Simulation summary

According to r2SCAN on r2SCAN+rVV10 geometries, a C atom (bonded to H and 2 C, and to 2 Mo of the surface) of intact adsorbed hexafluoroacetylacetone (enol) on adsorbate-free Mo(110) (coverage 0.89 × 10¹⁴ cm⁻²) has a ground-state partial charge on C from Bader analysis of -0.27 e, a C Bader charge (core-hole state, incl. hole charge) of -1.20 e and a ΔN_Bader of the adsorbate (core-hole state minus ground state, overestimates charge transfer) of 0.81.
At the B3LYP-D4/C-PCM level, the third transition state in the aqueous cleavage of the Si-N bond of SiCl(OH)2-NHSiH3 (a cluster model of nitride with leftover Cl) by HF (3 further explicit waters, etchant at 1 mol/L, associative path; at this point: Si-N breaks) shows a Si–N(leaving group) distance of 2.417 angstrom and an imaginary frequency (absolute value) of 179 cm-1.
According to r2SCAN meta-GGA, an In atom (with a share of the trapped electrons; neighbours O at 2.19, 2.31, 2.38 and 2.46 Å; nearest metal Zn at 3.14 Å; 3.68 Å from the defect) at interstitial H (charge -1; as a hydroxyl; nearest metals In at 2.5 Å, Zn at 2.7 Å, In at 2.8 Å, In at 2.8 Å and In at 3.1 Å) in amorphous oxide with a metal composition of In:Ga:Zn = 2:1:3 (remark: a learned potential made the glass; it may ionize in a larger cell; metals trap two of the electrons, and in HSE06 such forms are almost never as stable as charge +1; includes a lasting rearrangement of the glass) has an increase in s-electron count within the atomic sphere relative to the same atom without the defect of 0.26.
According to RPBE ΔSCF on r2SCAN+rVV10 geometries, a surface Co atom (bonded to H and 9 Co; level with the adsorbate-free surface's top heavy atom; one of 2 alike) beside reacted MeSH (split into CH3S (on Co) and H (on Co)) on adsorbate-free Co(0001) (coverage 1.19 × 10¹⁴ cm⁻²) (remark: its lab check passed, but had no case like this; other products may be lower; about the mean of a spin-split line) has a Co 2p3/2 binding energy shift relative to the substrate peak of -0.13 eV.
According to RPBE, S at the Σ13 (510) symmetric tilt grain boundary about [001] in fcc Cu (areal solute density 1/0.98 nm⁻²) (remark: the same calculation in r2SCAN missed its lab check) has an E_seg at the most favorable segregation site, relative to a substitutional site in bulk Cu (negative if bound) of -0.90 eV.
According to CCSD(T)//ωB97X-D3(BJ), the gas-phase dissociative ionization e⁻ + SnMeF3 → SnMeF2 + F⁺ + 2 e⁻ (remark: not checked against measurements) has a 0 K thermochemical threshold energy of 22.31 eV.
At the LDA on r2SCAN+rVV10 geometries level, an unsupported 8-cation-layer (101) slab cleaved from ferroelectric o-Hf0.5Zr0.5O2 (Pca21) (polarization along the c axis, alternating Hf/Zr layers, coverage of 3 H2O per 37 Å² on each surface) (remark: the same calculation in r2SCAN+rVV10 missed its lab check; includes the effect of the field from its faces' net charge; it may have no barrier to the lower form; only metastable) shows a ΔE_ads per H2O vs. the bare slab (exothermic if negative) of -1.777 eV.
According to DFT (PBEsol), fcc Ir Σ5 (001) twist grain boundary containing O (areal solute density 1/0.74 nm⁻²) (remark: the same calculation in r2SCAN missed its lab check) has an E_seg at the most favorable segregation site, relative to a substitutional site in bulk Ir (negative if bound) of -1.49 eV.
According to RPBE//r2SCAN+rVV10, the etch step *GaF3 + HF(g) → *GaF3-F + H (on 1 O) (HF splitting its H-F bond) on fluorinated β-Ga2O3(010), with 2.9 terminal F and 8.7 bridging F per nm² (1.37 nm² cell) (remark: not checked against measurements; the surface is metastable, as it has a lower form) has an activation energy from the adsorbed state of 1.10 eV, a ΔETS vs. isolated reactants of 0.39 eV and a reverse barrier of 0.72 eV.
According to r2SCAN + Boltzmann transport, elemental magnesium (I4/mmm, no. 139) (remark: in this method it relaxed into a higher symmetry; the lattice has imaginary phonons at 295 K in one or more functionals) has an electron-phonon resistivity at 673 K along [100] of 7.87 μΩ·cm, a phonon-limited electrical resistivity along c at 673 K of 7.88 μΩ·cm and an average electrical resistivity over crystal directions at 673 K, phonon scattering only of 7.87 μΩ·cm.
At the r2SCAN ΔSCF on r2SCAN+rVV10 geometries level, an F atom (in F3Si; bonded to Si; one of 2 alike) of reacted SiF4 (split into F3Si (on Hf and O) and F (on Hf)) on clean monoclinic HfO2(-111) surface (coverage 0.76 × 10¹⁴ cm⁻²) (remark: its lab check passed, but had no case like this; other products may be lower) shows a F 1s core-level binding energy (CLBE, from the surface's pre-adsorption vacuum level, aligned to one measured peak) of 692.73 eV.
According to transition-state theory on r2SCAN+rVV10, tricarbonyl(trimethylenemethane)ruthenium adsorbed on disordered RuO2 on Ru(0001) with an OH density of 3.8 nm⁻² (ruthenium native-oxide model) (in-plane cell area 1.57 nm², pressure of the gas 10 Pa) (remark: not checked against measurements; includes a change of the surface's moments; one patch of a glass that a learned potential made; the adsorbed molecule has a nearly broken bond) has a log10(θ) at adsorption-desorption equilibrium for the intact molecule, 250 °C, reactions ignored of -5.3.